DFT results

SiO2 (amorphous, F coverage 4.1 nm⁻²), etch step (*O)SiF3 + HCl(g) → *OH + SiClF3(g) (HCl breaking the last Si-O back bond; once the site has reacted with 1 HF), at the Si that starts bonded to F at 1.56, F at 1.57, F at 1.57 and O at 1.61 Å, whose 1.61 Å bond breaks, 1.45 nm² cell by HSE06-D3(BJ)//r2SCAN+rVV10 with a CCSD(T) cluster correction (remark: not checked against measurements; one patch of a glass that a learned potential made; one site of one small amorphous model; the surface is metastable, as it has a lower form) → adsorption energy before reaction (negative if bound) -0.16 eV, reaction energy (from the separated reactants to the separated products) 0.35 eV, reaction energy (from the separated reactants to the adsorbed products, before desorption) 0.01 eV, desorption energy of the gaseous product 0.35 eV
Si(111), with one CH3 on each top Si atom, etch step (*Si)3Si(CH3) + HCl(g) → (*Si)2SiCl(CH3) + *SiH (HCl breaking the Si-Si back bond), 1.15 nm² cell by HSE06-D3(BJ)//r2SCAN+rVV10 with a CCSD(T) cluster correction (remark: not checked against measurements) → adsorption energy before reaction (negative if bound) -0.13 eV, reaction energy (from the separated reactants to the product) 1.01 eV
Ge(100)-(2×1), with one OH and one H on each dimer, and every OH on the same side of the row, reaction O-H* + Hf(NEtMe)4 → O-Hf(NEtMe)3* + HNEtMe (first ligand exchange), 1.28 nm² cell by r2SCAN+rVV10 (remark: not checked against measurements; crowded by its periodic images) → adsorption energy before reaction (negative if bound) -1.38 eV
GaN(000-1)-(2×2)-Ga_ad, clean surface, reaction N2H4(g) → NH2* + NH2* (dissociative adsorption; NH2 goes to the N rest atom and NH2 to the Ga adatom) at an adatom and the nearest rest atom (bare Ga and bare N), 1.05 nm² cell by r2SCAN+rVV10 (remark: not checked against measurements) → adsorption energy before reaction (negative if bound) -1.88 eV, reaction energy (from the separated reactants to the product) -2.97 eV
hydrogen-terminated Si(001)-2×1 surface, reaction SiCl4(g) + H* → SiCl3* + HCl(g) (exchange with a surface group; the two bonds swap partners) at a surface Ge atom next to Ge, 2.36 nm² cell by HSE06-D3(BJ)//r2SCAN+rVV10 (remark: not checked against measurements) → adsorption energy before reaction (negative if bound) -0.44 eV, reaction energy (from the separated reactants to the separated products) 0.02 eV
hydroxylated monoclinic-phase HfO2 (-111), OH site density 2.3 per nm² terminal plus 2.3 per nm² bridging, reaction O-H* + Si(nPr)Cl3 → O-Si(nPr)Cl2* + HCl (first ligand exchange), 1.31 nm² cell by r2SCAN+rVV10 (remark: not checked against measurements; that state lies past the path's highest saddle) → adsorption energy before reaction (negative if bound) -1.41 eV
β-ZrF4 (100) facet, ligand transfer F* + Sn(acac)2 → acac* + SnF(acac), which hands acac to a top Zr atom (originally bonded to 6 F), 1.54 nm² cell by HSE06-D3(BJ)//r2SCAN+rVV10 (remark: not checked against measurements) → adsorption energy before reaction (negative if bound) -1.73 eV, reaction energy (from the separated reactants to the separated products) -1.22 eV, reaction energy (from the separated reactants to the adsorbed products, before desorption) -2.79 eV, desorption energy of the gaseous product 1.57 eV, reaction energy (from the separated reactants to the separated products, in the surface's lowest form found) -1.32 eV
Rh(111) surface, no adsorbates or surface termination groups, reaction N2H4 → NH2* + NH2* (dissociative adsorption), 0.99 nm² cell by RPBE//r2SCAN+rVV10 (remark: not checked against measurements; its electronic state is in doubt; r2SCAN+rVV10's magnetism here may be an artefact) → adsorption energy before reaction (negative if bound) -0.57 eV, reaction energy (from the separated reactants to the product) -1.78 eV
otherwise H-covered 4H-SiC(000-1) with bilayer steps, reaction SiH3Cl(g) → SiH3* + Cl* (dissociative adsorption; SiH3 goes to the C atom and Cl to the Si atom) at an atom of a step's edge and a top atom bonded to it (bare Si and bare C), 2.62 nm² cell by HSE06-D3(BJ)//r2SCAN+rVV10 (remark: not checked against measurements) → adsorption energy before reaction (negative if bound) -0.53 eV, reaction energy (from the separated reactants to the product) -3.57 eV
clean InN (10-10), reaction NH3(g) → NH2* + H* (dissociative adsorption; NH2 goes to the In atom and H to the N atom) at two bonded surface atoms (bare In and bare N), 1.61 nm² cell by HSE06-D3(BJ)//r2SCAN+rVV10 (remark: not checked against measurements) → adsorption energy before reaction (negative if bound) -1.46 eV, reaction energy (from the separated reactants to the product) -2.25 eV
fluorinated (0001)-oriented alpha-phase Al2O3, fluorine areal density 15.3×10¹⁴ cm⁻², ligand transfer F* + Zn(CH3)2 → CH3* + ZnF(CH3), which hands CH3 to a top Al atom (originally bonded to 3 O and 3 F), 1.37 nm² cell by HSE06-D3(BJ)//r2SCAN+rVV10 (remark: not checked against measurements) → adsorption energy before reaction (negative if bound) -0.37 eV, reaction energy (from the separated reactants to the separated products, in the surface's lowest form found) 1.72 eV
NH2/NH-terminated β-Si3N4(0001) (6.0 NH2/nm², 6.0 NH/nm²), etch step (*N)2(*NH)SiF + PF5(g) → (*N)2SiF2···*NH(PF4) (PF5 adding across the Si-N back bond (to *NH)), 1.50 nm² cell by HSE06-D3(BJ)//r2SCAN+rVV10 with a ωB97M-V cluster correction (remark: not checked against measurements) → adsorption energy before reaction (negative if bound) -0.48 eV
amorphous Ta2O5 with an areal OH density of 4.7 groups/nm², reaction O-HfCl3* + H2O → O-HfCl2(OH)* + HCl (co-reactant's ligand exchange; following O-H* + HfCl4 → O-HfCl3* + HCl; the grafted Hf is bonded to two O and one OH of the surface), 1.27 nm² cell by rev-vdW-DF2//r2SCAN+rVV10 (remark: not checked against measurements; one patch of a glass that a learned potential made) → adsorption energy before reaction (negative if bound) -0.80 eV, reaction energy (from the separated reactants to the separated products, at the best site found) 0.10 eV